First-principles data

We ran DFT-LDA on orthorhombic MnCr5 (Cmmm, #65) (remark: doubtful: it includes the strain energy of another functional's geometry) and found that its formation energy is 0.02 eV per atom.
When the (010) surface of TiCu2 (Cmcm) (9.0 Å film) is calculated with HSEsol, the work function is 4.69 eV.
When monoclinic InTlCo3O8 (Cm, #8) is calculated with HSE12, the volume is 10.5 Å³ per atom.
We ran hybrid DFT (HSE06) on the Ag_Mg defect (site 2 of 2) in rhombohedral Zn5Mg2S7 (R3m, #160) (1 in 6) (remark: doubtful: it includes the strain energy of another functional's geometry) and found that its substitution energy is 4.32 eV.
When the I_Te defect (6-fold site) in hexagonal Nb3Te4 (P63/m, #176) (1 in 16) is calculated with optB88-vdW (remark: doubtful: it includes the strain energy of another functional's geometry), the substitution energy is 0.33 eV.
When a neutral Pd interstitial in Rb2PdF2Cl2 (Cmmm) (28-atom cell, from the pure elements) is calculated with DFT (r2SCAN), the formation energy is 1.47 eV.
We ran DFT (PBEsol) on a (100)-oriented film of Al2GaTi3 (about 8 Å thick ({112} on the underlying tetragonal axes)) and found that its lattice constant a is 3.932 Å, its lattice constant b is 5.619 Å, its mean distance to the nearest neighbour is 2.748 Å and its height between the outermost atoms is 7.120 Å.
When a neutral Sb interstitial in CaTlSbCl6 (P312) (27-atom cell) is calculated with hybrid DFT (HSE06), the calculated widest gap near the Fermi level is 1.708 eV, the calculated gap between filled and empty levels is 1.708 eV, the net spin moment of the cell is 1 μB and the largest spin moment on one atom is 0.553 μB.
When substitutional vanadium on the Au site in A15 AuTa3 (25% V) is calculated with DFT-LDA, the density of states within about 0.4 eV of the Fermi level is 0.817 states/eV per atom.
When monoclinic Bi4Te4SO (P2/m, #10) is calculated with LDA (VWN) (remark: doubtful: it includes the strain energy of another functional's geometry), the energy of mixing from Bi2Te2S and Bi2Te2O in the R-3m structure is 21.32 meV/atom.
We ran DFT (PBEsol) on the (110) facet of cubic CoRhMgSi (F-43m, #216) (4.1 Å film) and found that its work function is 4.18 eV.
We ran hybrid DFT (HSE06) on the (100) facet of cubic HgMnRb2Cl6 (Fm-3m, #225) (10.8 Å film) (remark: not the ground state) and found that its ionization potential is 6.66 eV.
When the neutral V_Co defect in L21 GaMnCo2 (32-atom cell) is calculated with DFT (PBEsol), the density of states within about 0.4 eV of the Fermi level is 0.828 states/eV per atom, the spin polarisation near the Fermi level is 49.15 % and the largest spin moment on one atom is 2.708 μB.
When the Fe_Hg defect in wurtzite-stannite HgCu2SiS4 (1 in 4) is calculated with hybrid DFT (HSE06), the calculated widest gap near the Fermi level is 1.879 eV, the calculated gap between filled and empty levels is 1.879 eV, the net spin moment of the cell is 4 μB and the largest spin moment on one atom is 3.554 μB.
When the Ge_B defect in tetragonal Cu2SrB2O6 (I4/mcm, #140) (1 in 8) is calculated with N12 (remark: not the ground state), the net spin moment of the cell is 4.932 μB and the largest spin moment on one atom is 0.534 μB.
When cubic Al2LaBaO6 (Fm-3m, #225) is calculated with DFT (PBEsol), the density of states within about 0.4 eV of the Fermi level is 0.623 states/eV per atom.
When As substituting for S in Cs2WSBr5 (I4mm) (1 in 4) is calculated with DFT (PBEsol) (remark: doubtful: the average over energy may be far from the value at the Fermi level itself, and can even change the other way), the density of states within about 0.4 eV of the Fermi level is 0.378 states/eV per atom.
When the neutral V_Mo defect in a sheet of MnTeMoO6 (36-atom cell) is calculated with DFT (PBEsol) (remark: doubtful), the ionization potential is 5.32 eV.
We ran DFT (PBEsol) on the neutral V_Cl defect in triclinic In2CuSe3Cl (P1, #1) (35-atom cell, from the pure elements) and found that its formation energy is 2.63 eV.
We ran DFT-LDA on NaCuZnSnS4 (I-4) and found that its bulk modulus is 66 GPa.
We ran PET-OMat-S (machine-learned potential) on the neutral V_Co defect in trigonal Al4CuCo (P3m1, #156) (24-atom cell, from the pure elements) and found that its formation energy is 1.33 eV.
We ran DFT (PBEsol) on the (010) facet of orthorhombic Ni5MgP2 (Immm, #71) (6.4 Å film) and found that its density of states within about 0.2 eV of the Fermi level is 0.897 states/eV per atom.
When a (110)-oriented film of SnLi2K2Te4 (about 9 Å thick (on the ordered crystal's own axes), with S for the outermost Te) is calculated with hybrid DFT (HSE06), the electron affinity is 3.52 eV.
When a (10-10)-oriented film of Sn2AuCo3 (about 11 Å thick (on the ordered crystal's own axes)) is calculated with vdW-DF-cx, the density of states within about 0.2 eV of the Fermi level is 0.946 states/eV per atom, the spin polarisation near the Fermi level is -37.93 % and the largest spin moment on one atom is 1.340 μB.